Simulation summary

Within r²SCAN+D3(BJ), Pt$_2$Se$_3$Te$_3$Zr (P31m) (on the lattice of TiPt2Se3Te3) is found to have a mean distance to the nearest neighbour of 2.606 Å and a mean distance from the Zr site to its 3 nearest neighbours of 2.603 Å.
Cu4Ru2NiAl9 (P4mm) was studied in r2SCAN meta-GGA, where its volume equals 13.2 Å³/atom.
Au$_2$Cr (I4/mmm) (+2.4% uniaxial strain along [001]) was studied in DFT (PBEsol), where its mean transverse strain equals -0.958 %.
BaTl2Se2O8 (R-3m) (+5.4% shear strain between [0001] and [11-20]) was studied in DFT (PBEsol), where its mean electron effective mass equals 0.58 m_e.
Within r²SCAN+rVV10, C$_2$GeSi (R3m) is found to have a lattice constant a of 2.895 Å, a lattice constant c of 39.64 Å, a density of 4.320 g/cm³, a mean distance to the nearest neighbour of 1.848 Å, a shortest distance from C to its first shell of neighbours of 1.540 Å and a longest distance from C to its first shell of neighbours of 1.850 Å.
Within HSE06 hybrid DFT, corundum-type Mg$_4$O$_9$Ta$_2$ (P-3c1) (at 6 GPa) is found to have a calculated smallest direct gap of 5.988 eV.
CaF2-type nickel disilicide (+0.75% biaxial strain in the (001) plane) was studied in WC (remark: without LO-TO splitting), where its highest zone-center phonon frequency equals 342 cm-1.
Within MACE-MPA-0 (machine-learned potential), AlAs$_5$B$_2$Ga$_2$ (P1) (Cm order with 42% unlike pairs) is found to have a volume of 19.4 Å³/atom.
Al$_2$Co$_3$Cu (P3m1) (at 4.5 GPa) was studied in DFT-LDA, where its net magnetic moment equals 0.26 μB/atom.
Heusler Co$_2$MnSi (-0.8% biaxial strain in the (001) plane) was studied in DFT (PBEsol), where its calculated band gap equals 0.00 eV. In experiments on unstrained Co2MnSi (full-Heusler, Fm-3m), the band gap is 0 eV (metallic, no gap).
Within PET-MAD-S 1.6 (machine-learned potential), B$_4$InN$_3$P$_2$ (R3m) is found to have a shear modulus (Hill average) of 50.73 GPa, a Young's modulus (Hill average) of 140.2 GPa, an elastic constant C11 of 233.0 GPa, an elastic constant C12 of 209.7 GPa, an elastic constant C13 of 96.38 GPa and an elastic constant C33 of 549.1 GPa.
Within DFT (PBEsol), Nb$_4$O$_{12}$PbSr (P2/m) is found to have a mean electron effective mass of 0.79 m_e.
Within DFT (PBEsol), Ge$_3$Ni$_6$Sc$_4$Sn (Pm) (at 1.5 GPa) is found to have a volume of 14.8 Å³/atom.
Within MACE-MPA-0 (machine-learned potential), MgPb$_3$Sr$_2$ (Cm) is found to have a bulk modulus of 26 GPa.
Within DFT (PBEsol), BaMnNa$_2$O$_8$P$_2$ (P-3m1) is found to have a largest spin moment on one atom of 4.481 μB.
Within SevenNet-l3i5 (machine-learned potential), Ru6CoAu (Pm-3) is found to have a formation energy of 0.32 eV/atom.